DFT results

DFT-r2SCAN run on Sr3Mg2 in P4/mmm, (110) surface, 11.8 Å film finished: E_vac − EF = 2.77 eV
DFT-r2SCAN run on intermetallic ZrTaRu, (110)-oriented film, about 11 Å thick finished: E_vac − EF = 4.05 eV
DFT-r2SCAN run on rhombohedral intermetallic Sc4CoPd2Zn in R-3m, (10-10)-oriented surface, 5.3 Å film finished: E_vac − EF = 3.39 eV
DFT-PBEsol run on monoclinic intermetallic Y4CuIn in P21/m, (010)-oriented surface, 13.9 Å film finished: E_vac − EF = 2.78 eV
DFT-HSE06 run on orthorhombic nickel tin antimonide Ni8Sn2Sb in Immm, (001)-oriented surface, 10.9 Å film finished: E_vac − EF = 4.52 eV
MS-PBEl run on Ga2TeS, Sn_Ga (next to 1 Ga and 3 Te) in a sheet, 1 in 18 (remark: doubtful) finished: E_vac − EF = 3.80 eV
rev-vdW-DF2 run on monoclinic NaOsOCl4 in C2/m, two-dimensional structure, 1 layer finished: E_vac − EF = 7.04 eV
DFT-PBEsol run on monoclinic intermetallic Pd3AuCu in C2/c, (001)-oriented surface, 4.5 Å film finished: E_vac − EF = 5.36 eV
r²SCAN+SOC run on hexagonal hafnium platinum aluminum germanide Hf3PtAl3Ge2 in P-62m, (10-10)-oriented surface, 11.7 Å film finished: E_vac − EF = 3.69 eV
DFT-r2SCAN run on orthorhombic intermetallic Ti7Rh in Immm, (010)-oriented surface, 11.2 Å film finished: E_vac − EF = 4.41 eV
DFT-r2SCAN run on tetragonal intermetallic MgPt2In in I4/mmm, (100)-oriented surface, 6.2 Å film finished: E_vac − EF = 4.17 eV
DFT-HSE06 run on orthorhombic intermetallic MgLa2 in Cmcm, (001)-oriented surface, 8.6 Å film (remark: doubtful: the cells may differ in a second way, such as a distortion that only some of them made, so their differences needn't come from the stated change) finished: E_vac − EF = 3.05 eV
DFT-HSE06 run on tetragonal intermetallic Fe3Pt2Ni in P4/mmm, (110)-oriented surface, 3.7 Å film (remark: doubtful) finished: E_vac − EF = 4.63 eV
DFT-HSE06 run on intermetallic YbZnPb, (10-10)-oriented film, about 8 Å thick finished: E_vac − EF = 4.19 eV
DFT-HSE06 run on cubic intermetallic MnAu2Ga in Fm-3m, (110)-oriented surface, 4.5 Å film finished: E_vac − EF = 4.48 eV
BEEF-vdW run on In3Ga3SSe5, Ge substituting for Ga (next to 1 In, 2 S and 1 Se) in a sheet, 1 in 9 (remark: doubtful) finished: E_vac − EF = 4.93 eV
HSE06+D3(BJ) run on HfTaS3Se in Pm, sheet, 1 layer (remark: doubtful) finished: E_vac − EF = 5.17 eV
r²SCAN+SOC run on hexagonal Zr3Ti3SiAs2 in P-62m, (10-10)-oriented surface, 12.0 Å film finished: E_vac − EF = 3.63 eV
DFT (LDA) run on nickel silicide Ni5Si, (010)-oriented film, about 11 Å thick, with Co for the outermost Ni finished: E_vac − EF = 4.29 eV
DFT-r2SCAN run on schreibersite (Fe2NiP), (110)-oriented surface, 12.5 Å film finished: E_vac − EF = 4.56 eV
DFT-PBEsol run on monoclinic intermetallic Ca2Ir2InSn3 in Cm, (010)-oriented surface, 10.8 Å film finished: E_vac − EF = 4.05 eV
rVV10 run on cubic uranium arsenide UAs in Fm-3m, (001)-oriented surface, 8.5 Å film finished: E_vac − EF = 3.74 eV
DFT-r2SCAN run on tetragonal intermetallic ScRhAu2 in I4/mmm, (100)-oriented surface, 3.9 Å film finished: E_vac − EF = 4.31 eV
HSE03 run on intermetallic MgLaCu2, (10-10)-oriented film, about 8 Å thick finished: E_vac − EF = 2.99 eV
DFT (LDA) run on tetragonal intermetallic TiIr8 in I4/mmm, (110)-oriented surface, 11.5 Å film finished: E_vac − EF = 5.03 eV
rMS-RPBEl run on intermetallic Y2Ni2Sn, (010)-oriented film, about 11 Å thick finished: E_vac − EF = 3.67 eV
HSEsol run on orthorhombic hafnium ruthenium silicide HfRuSi in Pnma, (010)-oriented surface, 6.1 Å film finished: E_vac − EF = 4.54 eV
DFT-HSE06 run on tetragonal titanium tantalum niobium nitride Ti2TaNbN4 in I4/mmm, (100)-oriented surface, 6.5 Å film finished: E_vac − EF = 2.52 eV
HSE03 run on hexagonal Zr4SnC2Se in P-6m2, (11-20)-oriented surface, 8.5 Å film finished: E_vac − EF = 3.43 eV
DFT-PBEsol run on tetragonal intermetallic TaIrZn2 in I-4m2, (100)-oriented surface, 8.3 Å film finished: E_vac − EF = 4.74 eV
AM05 run on SrPd5Bi2, (001) film, about 12 Å thick (on the ordered crystal's own axes), with As for the outermost Bi finished: E_vac − EF = 4.62 eV
DFT-PBEsol run on AuHf in P4/nmm, (001) surface, 18.8 Å film finished: E_vac − EF = 4.13 eV